Computed values

Q: What does DD-r²SCAN give for Ge$_\text{i}$ diffusion in 4H-carborundum (path: the lowest for long-range travel within one plane, charge +2) (remark: a rival form or path lies close; not checked against measurements)?
A: The lowest principal component of the activation elastic dipole tensor, transition state minus the orientation average of the ground state (positive if the crystal expands) is -3.5 eV, the intermediate principal component of the activation elastic dipole, saddle point minus orientation-averaged ground state (positive if it expands the crystal) is 0.0 eV and the largest eigenvalue of ΔP$_{ij}$ = P$_{ij}$(saddle) − ⟨P$_{ij}$(ground state)⟩ averaged over orientations (positive for lattice expansion) is 11.1 eV.